Simulation summary

compound	symmetry	system	functional	remark	result
rhombohedral ordered Ga$_{0.25}$Al$_{1.75}$O$_3$	R$\bar{3}$	holes	r2SCAN + SOC	-	thermopower at 900 K for a doping level of 1e+18 cm⁻³ 848 μV/K; thermopower at 900 K for a doping level of 1e+19 cm⁻³ 649 μV/K; thermopower at 900 K for a doping level of 1e+20 cm⁻³ 451 μV/K; thermopower at 900 K for a doping level of 1e+21 cm⁻³ 254 μV/K
orthorhombic Ag$_2$GeTe$_3$	Cmc2$_1$	electrons	HSE06 + SOC	-	thermopower at 900 K for a doping level of 1e+18 cm⁻³ -113 μV/K; thermopower at 900 K for a doping level of 1e+19 cm⁻³ -327 μV/K; thermopower at 900 K for a doping level of 1e+20 cm⁻³ -228 μV/K; thermopower at 900 K for a doping level of 1e+21 cm⁻³ -97 μV/K
trigonal NbAgTeO$_6$	P$\bar{3}$1c	electrons	HSE06 + SOC	-	thermopower at 900 K for a doping level of 1e+18 cm⁻³ -658 μV/K; thermopower at 900 K for a doping level of 1e+19 cm⁻³ -459 μV/K; thermopower at 900 K for a doping level of 1e+20 cm⁻³ -264 μV/K; thermopower at 900 K for a doping level of 1e+21 cm⁻³ -83 μV/K
monoclinic Hg$_3$TeS$_2$	Cc	electrons	r2SCAN + SOC	The undoped crystal's own electrons and holes change the coefficient by 10 μV/K or more up to 10¹⁸ per cm³ at 300 K, up to 10¹⁹ at 600 K and up to 10¹⁹ at 900 K, and the second set's often at heavier doping and lower temperature too. Those values hang on the gap, and on giving electrons and holes the same relaxation time. r2SCAN usually makes a gap too narrow	thermopower at 900 K for a doping level of 1e+18 cm⁻³ -55 μV/K; thermopower at 900 K for a doping level of 1e+19 cm⁻³ -72 μV/K; thermopower at 900 K for a doping level of 1e+20 cm⁻³ -63 μV/K
TmP	Fm-3m	electrons	r2SCAN + SOC	The undoped crystal's own electrons and holes change the coefficient by 10 μV/K or more up to 10²⁰ per cm³ at 300 K, up to 10²¹ at 600 K and up to 10²¹ at 900 K, and the second set's often at heavier doping and lower temperature too. Those values hang on the overlap, and on giving electrons and holes the same relaxation time. r2SCAN can close a real gap. In the DFT code and without spin-orbit coupling, HSE06 gives these bands no gap	thermopower at 900 K for a doping level of 1e+18 cm⁻³ -13 μV/K; thermopower at 900 K for a doping level of 1e+19 cm⁻³ -14 μV/K; thermopower at 900 K for a doping level of 1e+20 cm⁻³ -17 μV/K; thermopower at 900 K for a doping level of 1e+21 cm⁻³ -35 μV/K
GeS	P21/m	electrons	HSE06 + SOC	-	thermopower at 900 K for a doping level of 1e+18 cm⁻³ -132 μV/K; thermopower at 900 K for a doping level of 1e+19 cm⁻³ -268 μV/K; thermopower at 900 K for a doping level of 1e+20 cm⁻³ -122 μV/K
orthorhombic TaNaO$_3$	Pnma	electrons	HSE06 + SOC	-	thermopower at 900 K for a doping level of 1e+18 cm⁻³ -712 μV/K; thermopower at 900 K for a doping level of 1e+19 cm⁻³ -515 μV/K; thermopower at 900 K for a doping level of 1e+20 cm⁻³ -322 μV/K; thermopower at 900 K for a doping level of 1e+21 cm⁻³ -145 μV/K
orthorhombic Ag$_2$GeSe$_2$S	Cmc2$_1$	holes	HSE06 + SOC	-	thermopower at 900 K for a doping level of 1e+18 cm⁻³ 652 μV/K; thermopower at 900 K for a doping level of 1e+19 cm⁻³ 479 μV/K; thermopower at 900 K for a doping level of 1e+20 cm⁻³ 287 μV/K; thermopower at 900 K for a doping level of 1e+21 cm⁻³ 138 μV/K